DFT results

r2SCAN+rVV10 predicts that the band of the antisymmetric B-H stretch of BH2 bonded to two Ge (one mode per cell) at the reacting site after the step BH3(g) → BH2* + H* (at the two atoms of one dimer (bare Ge and bare Ge)) on bare Si(001) slab with the (2×1) reconstruction (cell area 2.4 nm²) (remark: the product may have lower forms) has a d_avg of the bonds involved in the stretching mode of 1.198 Å and an axial component of the bond's Cartesian interatomic force constant of 21.3 eV/Å².

r2SCAN+rVV10 predicts that the band of the C-H stretch of CH3 bonded to C (one mode per cell) at the reacting site before the step O-H* + O-Hf(NEtMe)3* → (O)2Hf(NEtMe)2* + HNEtMe (earlier: Hf(NEtMe)4 binds at O-H and loses NEtMe as HNEtMe) on OH-terminated amorphous SiO₂ (4.1 OH nm⁻²) (cell area 1.5 nm²) (remark: one small patch, and a learned potential made the glass) has a d_avg of the bonds involved in the stretching mode of 1.094 Å and an axial component of the bond's Cartesian interatomic force constant of 29.6 eV/Å².

r2SCAN+rVV10 gives the band of the O-H stretch of OH bonded to two Hf (the highest in wavenumber of 3 such; one mode per cell) on amorphous HfO2 with 6.7 OH per nm² (1.2 nm² cell) (remark: one small patch, and a learned potential made the glass) a d_avg of the bonds involved in the stretching mode of 0.958 Å and an axial component of the bond's Cartesian interatomic force constant of 51.0 eV/Å².

GGA-PBEsol gives the band of the C-C stretch of CH bonded to two C and Ru (mixed with the bend of CH bonded to two C and Ru; the highest in wavenumber of 4 such; 2 modes per cell) at the reacting site after the step aniline → NHPh* + H* (aniline dissociates at a bond to H) on Ru(0001) (clean) (cell area 1.0 nm²) (remark: the product may have lower forms) a d_avg of the bonds involved in the stretching mode of 1.446 Å.

r2SCAN+rVV10 gives the band of the antisymmetric N-H stretch of weakly hydrogen-bonded NH2 bonded to Si (one mode per cell) at the reacting site after the step N-MoCl4* + NH3 → N-MoCl3(NH2)* + HCl (earlier: MoCl5 binds at N-H and loses Cl as HCl; one surface proton had also moved) on β-Si3N4(0001) with 6.0 NH2 and 6.0 NH per nm² (1.5 nm² cell) (remark: the product may have lower forms) a d_avg of the bonds involved in the stretching mode of 1.013 Å, an axial component of the bond's Cartesian interatomic force constant of 41.3 eV/Å² and a H···N hydrogen-bond length of 2.22 Å.

GGA-PBEsol gives the band of the Ge-H stretch of GeH bonded to three Ge (one mode per cell) at the reacting site before the step O-H* + Hf(NMe2)4 → O-Hf(NMe2)3* + HNMe2 on Ge(100)-(2×1), with one OH and one H on each dimer, and every OH on the same side of the row (1.3 nm² cell) a d_avg of the bonds involved in the stretching mode of 1.548 Å.

GGA-PBEsol predicts that the band of the symmetric N-H stretch of weakly hydrogen-bonded NH2 bonded to Al and Hf (one mode per cell) at the reacting site after the step N-H* + Hf(NEtMe)4 → N-Hf(NEtMe)3* + HNEtMe on AlN(101̄0) surface with each top-layer Al capped by one NH₂ and each top-layer N by one H (cell area 0.9 nm²) (remark: the product may have lower forms) has a d_avg of the bonds involved in the stretching mode of 1.034 Å.

r2SCAN+rVV10 gives the band of the O-H stretch of hydrogen-bonded OH bonded to two Al (the higher in wavenumber of 2 such; one mode per cell) at the reacting site after the step O-H* + Hf(MeCp)2Me(OMe) → O-Hf(MeCp)2(OMe)* + CH4 on hydroxylated α-Al₂O₃(0001) surface with 15.3 bridging OH groups per nm² (cell area 1.4 nm²) (remark: the product may have lower forms) a d_avg of the bonds involved in the stretching mode of 0.964 Å, an axial component of the bond's Cartesian interatomic force constant of 46.9 eV/Å² and a H···C hydrogen-bond length of 2.17 Å.

GGA-PBEsol gives the band of the C-H stretch of CH bonded to two C (4 modes per cell) at the reacting site after the step aniline → NHPh* + H* (aniline dissociates at a bond to H) on Cu(111) (clean) (cell area 0.9 nm²) (remark: the product may have lower forms) a d_avg of the bonds involved in the stretching mode of 1.096 Å.

r2SCAN+rVV10 predicts that the band of the antisymmetric Mo-O stretch of O bonded to Mo and Zn (one mode per cell) at the reacting site after the step O-H* + MoO2Cl2 → O-MoO2Cl* + HCl on hydroxylated wurtzite ZnO(0001), with 5.6 bridging OH per nm² (1.1 nm² cell) (remark: the slab has an unscreened polarization field; the product may have lower forms) has a d_avg of the bonds involved in the stretching mode of 1.784 Å and an axial component of the bond's Cartesian interatomic force constant of 31.2 eV/Å².